Computed values

Formula	Space group	Case	Functional	Remark	Result
H-terminated Si(100)-(2×1), one H per dimer atom	-	etch step (*Si)2(*SiH)SiH + HF(g) + HF(g) → (*Si)2(*SiH)SiF + HF(g) + H2(g) (HF replacing H, with a second HF as the proton's relay), cell area 1.18 nm²	RPBE//r2SCAN+rVV10	not checked against measurements	pre-reaction coadsorption energy of both molecules, negative when bound -0.01 eV; overall reaction energy, separated reactants to separated products -0.85 eV; ΔE_rxn (separated reactants → adsorbed products, before desorption) -0.87 eV; energy change on desorption of both gaseous products 0.02 eV
ligand-exchange equilibrium [Ga(H2O)6]³⁺ + C2H4NO2⁻ ⇄ [Ga(C2H4NO2)(H2O)4]²⁺ + 2 H2O in aqueous medium	-	ligand, in any protonation state: glycinate	r2SCAN-D4/SMD//B3LYP-D4 with no outer waters	the same calculation in ωB97M-V/SMD missed its lab check; the method's mean absolute error on like measurements is 8.8 log units	base-10 logarithm of the binding constant K at 25 °C 21.9
bare Ru(0001) slab	-	reaction [C2H5O]* + Ru(chd)(CO)3 → [C2H5O]Ru(chd)(CO)2* + CO (Ru(chd)(CO)3 = tricarbonyl(1,3-cyclohexadiene)ruthenium) at a full inhibitor layer of ethanol (bound by EtOH → C2H5O* + ½ H2; 5.7 per nm²), supercell area of 1.57 nm²	rev-vdW-DF2//r2SCAN+rVV10	not checked against measurements; a spectator ligand has slipped on or left its metal	energy of the adsorbed products relative to the separated reactants -0.22 eV; overall reaction energy, separated reactants to separated products 1.29 eV
2H-WSe2	P63/mmc	Cl on Se's site next to O on Se's site, 2H polytype, at the measured lattice, charge +1, atom: Cl with 3 W at 2.49 Å and 1 O at 2.72 Å, part of the defect	r2SCAN	-	QTAIM atomic charge of Cl in the ground state -0.54 e
gas-phase dissociative electron attachment e⁻ + 4-MeOC6H4NH2 → C7H8NO⁻ (SMILES COc1ccc([NH])cc1) + H	-	parent molecule: 4-methoxyaniline	ωB97M-V//ωB97X-D3(BJ)	not checked against measurements	reaction threshold energy from thermochemistry at 0 K 2.39 eV
Si-terminated C54 TiSi2(010) roughened by a half-monolayer strip of its own atoms between two straight steps	-	cut with its top layer 0.72 Å above the next (Ti) layer, steps about 12.8 Å apart, 122 Å² surface cell, with a the shortest axis and c the longest	LAK + Boltzmann transport	the same calculation in r2SCAN missed its lab check on pure metals; the bare face reconstructs in this cell	1 − p, with p the Fuchs specularity parameter (0 for specular reflection) 0.561; excess resistivity × film thickness per surface, thick-film limit, mean over current directions 10.86 μΩ cm nm; Δρ·d per surface (thick-film limit, current along [100], parallel to the steps) 5.98 μΩ cm nm; thick-film resistivity increase times thickness per surface for current along [001], perpendicular to the steps 15.98 μΩ cm nm
gas-phase dissociative ionization e⁻ + Ta(NtBu)(OH)3 → Ta(OH)3 + NtBu⁺ (rearranged) + 2 e⁻	-	-	r2SCAN-D4//ωB97X-D3(BJ)	not checked against measurements	reaction threshold energy from thermochemistry at 0 K 11.86 eV
gas-phase reaction GaMe2(CH2Ph) → GaMe2 + CH2Ph	-	-	a collision-limit estimate on r2SCAN-D4//PBE0-D3(BJ)	not checked against measurements	upper limit of log10 k∞ (k∞ in s⁻¹) at 200 °C -7.5; upper limit of log10 k∞ (k∞ in s⁻¹) at 300 °C -2.8; upper limit of log10 k∞ (k∞ in s⁻¹) at 400 °C 0.5